First-principles data

- Ag1 Hg3 (space group No. 221): DFT (r2SCAN) current spin polarisation (positive for majority spin) 0.00 %, minimum plasma energy ħω_p over all directions 7.55 eV, largest plasma energy ħω_p along any direction 7.55 eV, ρλ product 10.5 10⁻¹⁶ Ω m², ρλ along the best axis 10.5 10⁻¹⁶ Ω m², resistivity × electron MFP, worst axis 10.5 10⁻¹⁶ Ω m²
- B1 Hg1 S1 (space group No. 164): r²SCAN+rVV10 current spin polarisation (positive for majority spin) 0.00 %, rms electron velocity at the Fermi level 7.98 10⁵ m/s, ρλ product 40.9 10⁻¹⁶ Ω m², ρλ along the best axis 27.5 10⁻¹⁶ Ω m², plasma frequency along the a axis 4.17 eV, unscreened plasma frequency along b 4.17 eV
- C1 N3 Ta4 (space group No. 221): DFT (r2SCAN) current spin polarisation (positive for majority spin) 0.00 %, minimum plasma energy ħω_p over all directions 9.66 eV, largest plasma energy ħω_p along any direction 9.66 eV, ρλ product 5.4 10⁻¹⁶ Ω m², ρλ along the best axis 5.4 10⁻¹⁶ Ω m², resistivity × electron MFP, worst axis 5.4 10⁻¹⁶ Ω m²
- Pa3Tc2RhSn3 (space group P-62m): DFT (r2SCAN) current spin polarisation (positive for majority spin) 0.00 %, minimum plasma energy ħω_p over all directions 1.67 eV, largest plasma energy ħω_p along any direction 2.96 eV, ρλ product 30.5 10⁻¹⁶ Ω m², ρλ along the best axis 19.7 10⁻¹⁶ Ω m², resistivity × electron MFP, worst axis 42.0 10⁻¹⁶ Ω m²
- Ba1 Ir1 Li2 (space group No. 63): DFT (r2SCAN) current spin polarisation (positive for majority spin) 0.00 %, minimum plasma energy ħω_p over all directions 2.21 eV, largest plasma energy ħω_p along any direction 4.84 eV, ρλ product 21.9 10⁻¹⁶ Ω m², ρλ along the best axis 11.8 10⁻¹⁶ Ω m², resistivity × electron MFP, worst axis 59.2 10⁻¹⁶ Ω m²
- Zn2SnN3 (space group Cmc21): r²SCAN+rVV10 current spin polarisation (positive for majority spin) 0.00 %, rms electron velocity at the Fermi level 2.96 10⁵ m/s, minimum plasma energy ħω_p over all directions 2.17 eV, ρλ product 19.7 10⁻¹⁶ Ω m², ρλ along the best axis 14.2 10⁻¹⁶ Ω m², resistivity × electron MFP, worst axis 34.4 10⁻¹⁶ Ω m²
- Mg1 N2 Ta1 (space group No. 194): DFT (r2SCAN) current spin polarisation (positive for majority spin) 4 %, minimum plasma energy ħω_p over all directions 2.27 eV, largest plasma energy ħω_p along any direction 2.83 eV, ρλ product 27.5 10⁻¹⁶ Ω m², ρλ along the best axis 27.0 10⁻¹⁶ Ω m², resistivity × electron MFP, worst axis 27.8 10⁻¹⁶ Ω m²
- Pd1 Sc4 (space group No. 139): r²SCAN+rVV10 current spin polarisation (positive for majority spin) 0.00 %, rms electron velocity at the Fermi level 3.07 10⁵ m/s, minimum plasma energy ħω_p over all directions 1.15 eV, ρλ product 23.0 10⁻¹⁶ Ω m², ρλ along the best axis 16.6 10⁻¹⁶ Ω m², resistivity × electron MFP, worst axis 102.3 10⁻¹⁶ Ω m²
- Sc4 Zr5 (space group No. 187): DFT (r2SCAN) current spin polarisation (positive for majority spin) 0.00 %, minimum plasma energy ħω_p over all directions 2.22 eV, largest plasma energy ħω_p along any direction 2.31 eV, ρλ product 23.8 10⁻¹⁶ Ω m², ρλ along the best axis 22.5 10⁻¹⁶ Ω m², resistivity × electron MFP, worst axis 26.9 10⁻¹⁶ Ω m²
- Si1 Zn4 (space group No. 87): DFT (r2SCAN) current spin polarisation (positive for majority spin) 0.00 %, minimum plasma energy ħω_p over all directions 9.97 eV, largest plasma energy ħω_p along any direction 10.27 eV, ρλ product 7.5 10⁻¹⁶ Ω m², ρλ along the best axis 7.2 10⁻¹⁶ Ω m², resistivity × electron MFP, worst axis 7.6 10⁻¹⁶ Ω m²
- In2 Mo1 S2 (space group No. 166): DFT (r2SCAN) current spin polarisation (positive for majority spin) 0.00 %, minimum plasma energy ħω_p over all directions 1.29 eV, largest plasma energy ħω_p along any direction 6.11 eV, ρλ product 20.3 10⁻¹⁶ Ω m², ρλ along the best axis 14.6 10⁻¹⁶ Ω m², resistivity × electron MFP, worst axis 88.9 10⁻¹⁶ Ω m²
- Au4 Ge1 Pt2 (space group No. 139): DFT (r2SCAN) current spin polarisation (positive for majority spin) 0.00 %, minimum plasma energy ħω_p over all directions 5.86 eV, largest plasma energy ħω_p along any direction 7.12 eV, ρλ product 11.5 10⁻¹⁶ Ω m², ρλ along the best axis 11.3 10⁻¹⁶ Ω m², resistivity × electron MFP, worst axis 11.6 10⁻¹⁶ Ω m²
- Ga3 Ir2 (space group No. 164): DFT (r2SCAN) current spin polarisation (positive for majority spin) 0.00 %, minimum plasma energy ħω_p over all directions 4.52 eV, largest plasma energy ħω_p along any direction 6.43 eV, ρλ product 9.6 10⁻¹⁶ Ω m², ρλ along the best axis 8.0 10⁻¹⁶ Ω m², resistivity × electron MFP, worst axis 15.5 10⁻¹⁶ Ω m²
- Cs1 Ho2 Te3 (space group No. 160): DFT (r2SCAN) current spin polarisation (positive for majority spin) 0.00 %, minimum plasma energy ħω_p over all directions 0.28 eV, largest plasma energy ħω_p along any direction 3.35 eV, ρλ product 40.4 10⁻¹⁶ Ω m², ρλ along the best axis 27.1 10⁻¹⁶ Ω m², rms electron velocity at the Fermi level 6.07 10⁵ m/s
- Ir3 Lu5 (space group No. 193): DFT (r2SCAN) current spin polarisation (positive for majority spin) 0.00 %, minimum plasma energy ħω_p over all directions 2.50 eV, largest plasma energy ħω_p along any direction 2.52 eV, ρλ product 29.5 10⁻¹⁶ Ω m², ρλ along the best axis 28.1 10⁻¹⁶ Ω m², resistivity × electron MFP, worst axis 30.2 10⁻¹⁶ Ω m²
- Au5 Cd1 Si1 (space group No. 63): DFT (r2SCAN) current spin polarisation (positive for majority spin) 0.00 %, minimum plasma energy ħω_p over all directions 4.88 eV, largest plasma energy ħω_p along any direction 5.56 eV, ρλ product 16.2 10⁻¹⁶ Ω m², ρλ along the best axis 12.9 10⁻¹⁶ Ω m², resistivity × electron MFP, worst axis 19.2 10⁻¹⁶ Ω m²
- Li1 Sb2 Th1 (space group No. 139): DFT (r2SCAN) current spin polarisation (positive for majority spin) 0.00 %, minimum plasma energy ħω_p over all directions 1.17 eV, largest principal component of the r2SCAN plasma frequency tensor 3.93 eV, ρλ product 28.0 10⁻¹⁶ Ω m², ρλ along the best axis 20.0 10⁻¹⁶ Ω m², resistivity × electron MFP, worst axis 140.0 10⁻¹⁶ Ω m²
- As3 Sn2 (space group No. 166): DFT (r2SCAN) current spin polarisation (positive for majority spin) 0.00 %, minimum plasma energy ħω_p over all directions 7.19 eV, largest plasma energy ħω_p along any direction 8.06 eV, ρλ product 9.8 10⁻¹⁶ Ω m², ρλ along the best axis 8.8 10⁻¹⁶ Ω m², resistivity × electron MFP, worst axis 10.4 10⁻¹⁶ Ω m²
- Ag2 Bi1 Cd1 (space group No. 25): r²SCAN+rVV10 current spin polarisation (positive for majority spin) 0.00 %, rms electron velocity at the Fermi level 10.26 10⁵ m/s, minimum plasma energy ħω_p over all directions 5.52 eV, ρλ product 14.5 10⁻¹⁶ Ω m², ρλ along the best axis 12.7 10⁻¹⁶ Ω m², resistivity × electron MFP, worst axis 17.0 10⁻¹⁶ Ω m²
- Ca2 Cd1 Ni2 (space group No. 71): DFT (r2SCAN) current spin polarisation (positive for majority spin) 0.00 %, minimum plasma energy ħω_p over all directions 4.08 eV, largest plasma energy ħω_p along any direction 4.69 eV, ρλ product 13.9 10⁻¹⁶ Ω m², ρλ along the best axis 12.6 10⁻¹⁶ Ω m², resistivity × electron MFP, worst axis 17.9 10⁻¹⁶ Ω m²
- Au2In3Sn (space group P-4m2): DFT (r2SCAN) current spin polarisation (positive for majority spin) 0.00 %, minimum plasma energy ħω_p over all directions 6.08 eV, largest plasma energy ħω_p along any direction 6.31 eV, ρλ product 14.1 10⁻¹⁶ Ω m², ρλ along the best axis 13.8 10⁻¹⁶ Ω m², resistivity × electron MFP, worst axis 14.6 10⁻¹⁶ Ω m²
- SnSb4As3 (space group R3m): DFT (r2SCAN) current spin polarisation (positive for majority spin) 0.00 %, minimum plasma energy ħω_p over all directions 3.04 eV, largest plasma energy ħω_p along any direction 3.38 eV, ρλ product 31.6 10⁻¹⁶ Ω m², ρλ along the best axis 29.1 10⁻¹⁶ Ω m², resistivity × electron MFP, worst axis 38.0 10⁻¹⁶ Ω m²
- Hf2Au3 (space group I4/mmm): r²SCAN+rVV10 current spin polarisation (positive for majority spin) 0.00 %, rms electron velocity at the Fermi level 3.54 10⁵ m/s, minimum plasma energy ħω_p over all directions 2.06 eV, ρλ product 17.1 10⁻¹⁶ Ω m², ρλ along the best axis 13.3 10⁻¹⁶ Ω m², resistivity × electron MFP, worst axis 39.8 10⁻¹⁶ Ω m²
- HfW3 (space group Immm): DFT (r2SCAN) current spin polarisation (positive for majority spin) 0.00 %, minimum plasma energy ħω_p over all directions 4.90 eV, largest plasma energy ħω_p along any direction 6.21 eV, ρλ product 9.6 10⁻¹⁶ Ω m², ρλ along the best axis 8.3 10⁻¹⁶ Ω m², resistivity × electron MFP, worst axis 12.2 10⁻¹⁶ Ω m²